First-principles data

formula & symmetry & system & method & remark & result \\
\hline
Co3Ag4Cu5 & P3m1 & - & rVV10 & - & average DOS within approximately ±0.4 eV of the Fermi level 0.595 states/eV per atom; DOS spin polarization near E_F -47.33 %; highest spin moment of any atom 1.699 Bohr magnetons \\
C8H18N2Te4 & C2/m & - & r²SCAN+D3(BJ) & - & longest C–neighbour distance in the first coordination sphere 1.494 Å \\
Ni3 Pt1 Sb4 Ti3 & Cm & - & SevenNet-0 (machine-learned potential) & - & Hill shear modulus 31.21 GPa; E_Hill 84.90 GPa; ν (Hill average) 0.360; polycrystalline P-wave velocity 4.286 km s⁻¹; polycrystalline transverse sound velocity 2.004 km s⁻¹; θ_D from the mean sound velocity 249.7 K \\
In6AsP5 & P31m & +3% shear strain between [11-20] and [1-100] & DFT-r2SCAN & - & theoretical bandgap 0.84 eV \\
Pb1 Rh2 S6 & P-31m & - & PBEsol+DMFT & - & maximum PM-phase persistent d-shell moment 0.181 Bohr magnetons; highest instantaneous on-site magnetic moment of the d electrons 1.234 Bohr magnetons; mass enhancement m*/m 1.148 \\
Ba2 Ga1 O6 W1 & Fm-3m & - & rSCAN & - & average DOS within approximately ±0.2 eV of the Fermi level 0.652 states/eV per atom \\
K3BiAs6Se12 & P-3 & -1% uniaxial strain along [1-100] & DFT-PBEsol & - & V/N 27.7 A^3/atom \\
Au3 S3 Te1 V1 & R3m & - & DFT-PBEsol & - & bulk modulus B_0 39 GPa \\
perovskite YRuO3 & - & - & DFT-PBEsol & - & magnetic moment 0.18 μB/atom \\
In3 Pt1 Zr4 & P4/mmm & - & SevenNet-0 (machine-learned potential) & - & frequency of the lowest Γ-point optical mode (negative values denote imaginary frequencies) 37.69 cm⁻¹ \\
C14H8CuAs6O2 & P-1 & at a pressure of 3 GPa & r²SCAN+D3(BJ) & - & average DOS within approximately ±0.4 eV of the Fermi level 0.092 states/eV per atom \\
Au2Ga & Fm-3m & - & BLYP & without LO-TO splitting & highest-frequency Γ mode without LO–TO splitting 146 cm⁻¹ \\
BaCaPb & P4/nmm & - & N12 & - & Hill shear modulus 12.84 GPa; E_Hill 32.45 GPa; second-order elastic constant C11 41.74 GPa; second-order elastic constant C12 10.44 GPa; second-order elastic constant C13 15.93 GPa; second-order elastic constant C33 38.11 GPa \\
Ag2 Cu1 Ga3 Y3 & P-62m & - & DFT-r2SCAN & - & average DOS within approximately ±0.2 eV of the Fermi level 0.458 states/eV per atom \\
Cu1 Ni4 Sn1 & C2/m & - & LDA (VWN) & - & average DOS within approximately ±0.2 eV of the Fermi level 0.812 states/eV per atom \\
Al1 O6 Sc1 Y2 & C2/m & - & DFT-PBEsol & - & directionally averaged hole effective mass (harmonic mean) 1.028 mₑ; Hill shear modulus 76.78 GPa; E_Hill 201.8 GPa; ν (Hill average) 0.314; polycrystalline P-wave velocity 7.423 km s⁻¹ \\
C2 In13 & R-3m & - & DFT-HSE06 & - & V/N 28.5 A^3/atom \\
Fe4Pd4Co5 & I4/m & - & EAM (force field) & - & Hill shear modulus 45.81 GPa; E_Hill 125.9 GPa; second-order elastic constant C11 197.8 GPa; second-order elastic constant C12 141.7 GPa; second-order elastic constant C13 157.5 GPa; second-order elastic constant C33 199.1 GPa \\
Al1 Ir1 Rh1 Ti1 & I-4m2 & - & DFT-HSE06 & - & theoretical bandgap 0.00 eV \\
Al1 Au7 & P-1 & - & MS-B86bl & - & theoretical bandgap 0.00 eV \\
Ba1 S3 V1 & Pm-3m & at a pressure of 2 GPa & rev-vdW-DF2 & - & average DOS within approximately ±0.2 eV of the Fermi level 0.530 states/eV per atom; DOS spin polarization near E_F 16.51 % \\
Co2 Fe1 In1 & P4/mmm & - & DFT-PBEsol & without LO-TO splitting & highest-frequency Γ mode without LO–TO splitting 293 cm⁻¹ \\
Ba1 Bi2 O6 Zr1 & R3 & - & MACE-MPA-0+D3(BJ) (machine-learned potential) & without LO-TO splitting & highest-frequency Γ mode without LO–TO splitting 569 cm⁻¹ \\
Ge1 Sn4 Te5 & R-3m & - & DFT-HSE06 & - & theoretical bandgap 0.24 eV \\